DFT results

compound, space group, case, functional, remark, result, expt.
TaW2(001) surface, #69, d_slab = 13.6 Å, optB86b-vdW, doubtful: it includes the strain energy of another functional's geometry, surface energy 3.59 J/m², -
ThCu2H2, P6/mmm, "neutral Cu vacancy, 30-atom cell, from the pure elements", r2SCAN, -, formation energy 0.57 eV, -
ordered Hf0.5Zr0.5Si(010) surface, #26, d_slab = 15.7 Å, PBE, doubtful: it includes the strain energy of another functional's geometry, surface energy 2.30 J/m², -
fcc Ag(111) surface, -, d_slab = 11.7 Å, PBE, -, calculated band gap 0.00 eV, "bulk Ag (Fm-3m): band gap = 0 eV (a metal, no gap)"